Calculated properties

the reaction WCl6* + AlH3* → WCl5* + AlH3Cl* on W(110) by RPBE//rev-vdW-DF2 (remark: close to its periodic image, so may depend on the cell's size; the path may rise further; only an estimate, as no saddle converged; further bonds break past the saddle) -> activation barrier from reactants adsorbed at infinite separation 0.76 eV
Si(100)-(2×1), with one OH and one H on each dimer, and every OH on the same side of the row, reaction O-H* + Si2Cl6 → O-Si(SiCl3)Cl2* + HCl (first ligand exchange; SiCl3 = trichlorosilyl), 1.18 nm² cell by transition-state theory on r2SCAN+rVV10 (remark: this method missed its lab check on barriers; a higher saddle may lie on the way; a lower path may exist) -> log10 of the first-order rate constant in s⁻¹ for barrier crossing from the adsorbed state at 300 °C 7.7, log10 of the first-order rate constant in s⁻¹ for barrier crossing from the adsorbed state at 400 °C 8.3
thermal ALD of MoSi2 on Si-terminated hexagonal MoSi2(10-11) from Mo(C6H6)2, then SiHCl3, then H2, doses: 10 Pa for 2 s then 100 Pa for 10 s then 100 Pa for 10 s, with 5 s purges by a mean-field microkinetic model on r2SCAN+rVV10//rev-vdW-DF2 (worse than guessing on published processes) (remark: this model missed its lab check; the model has no sink for the precursor's carbon, so any that stays limits growth; some by-products' volatility is assumed; no growth of MoSi2, with solid SiC favoured; that may be false, as this functional puts deposition too far uphill) -> net Mo atom uptake per ALD cycle at 400 °C 0.094 atoms/nm², net Si atom uptake per ALD cycle at 400 °C 0.19 atoms/nm²
the aqueous cleavage of the Si-Si bond of SiF3-SiH(SiH3)2 (a cluster model of silicon) by HF2⁻, 3 further explicit waters, etchant at 1 mol/L, associative path by LC-ωPBE-D3(BJ)/SMD//B3LYP-D4 (remark: this method missed its lab check; in ωB97M-V/SMD it lies below a neighboring minimum, so is no barrier from that side) -> ΔG‡(TS1) vs. separated reactants (Si–F formation + H transfer, 25 °C) 29.7 kJ/mol